Computed values

r2SCAN-L predicts that YSi2 [P6/mmm, no. 191] has a formation energy from the elements of -0.5 eV/atom.
DFT-PBEsol predicts that 4H-Si has a bulk modulus K of 94 GPa. When Si (Fd-3m) is measured, the bulk modulus is 98 GPa (isothermal).
r2SCAN+D3(BJ) predicts that C18H12N4 [P-1] has an electron effective mass of 1.37 mₑ.
DFT-PBEsol predicts that Ga2Al4AsSb5 [Pmm2, no. 25] has a calculated direct band gap of 0.621 eV.
DFT-r2SCAN predicts that Mn2RhSe4 [C2/m] (spins up-up-down) has a near-Fermi-level density of states (DOS, window half-width ≈ 0.4 eV) of 0.417 states/eV per atom, a spin polarization around the Fermi energy of 21.34 % and a largest local spin magnetic moment μ_spin of 4.077 Bohr magnetons.
DFT-HSE06 gives CsCl-type TiAl a volume per atom of 16 Å³/atom.
DFT-PBEsol predicts that Ti2Ni2In [P4/mbm, no. 127] has a reflectance R at λ = 589 nm of 56.46 %, a n at 589 nm of 3.308, a 589 nm extinction coefficient of 3.440, a n at 193 nm of 1.373 and a 193 nm extinction coefficient of 2.208.
MACE-MPA-0 (machine-learned potential) predicts that Ti3As [Pm-3n, no. 223] has a volume per atom of 16 Å³/atom.
PET-OMat-S+D3(BJ) (machine-learned potential) gives KTlCdZrS4 [I222, no. 23] a bulk modulus K of 29 GPa.
DFT-HSE06 gives Sn3TiSSe7 [Cm, no. 8] a calculated direct band gap of 1.030 eV.
DFT-PBEsol gives Cs2LiTiCl6 [P-3m1, no. 164] a formation energy from the elements of -1.9 eV/atom.
SevenNet-0+D3(BJ) (machine-learned potential) predicts that C5H9Cl4Hg2NO2 [P1] has a formation energy from the elements of -0.5 eV/atom.
DFT-r2SCAN gives PbMg2Cl6 [P-31m, no. 162] (strained +1.12% in shear between [1-100] and [11-20]) an onset energy of strong light absorption (abs. coeff. 10/μm) of 4.816 eV, a reflectance R at λ = 589 nm of 10.02 %, a n at 589 nm of 1.926, a 589 nm extinction coefficient of 0.000, a n at 193 nm of 1.719 and a 193 nm extinction coefficient of 1.310.
r2SCAN+SOC gives Ag2CuAu9 [C2/m, no. 12] (biaxially strained by +1.5% in the (100) plane) a calculated band gap of 0.0 eV.
MS1 gives MoRuIrO6 [P3m1, no. 156] (biaxially strained by -3.6% in the (0001) plane) (remark: doubtful: the cells may be in different spin or electronic states, so their differences needn't come from the stated change) a total magnetic moment per atom of 0.1 μB per atom.
vdW-DF-C09 gives Hg2CaGe [Fm-3m] a calculated band gap of 0.0 eV.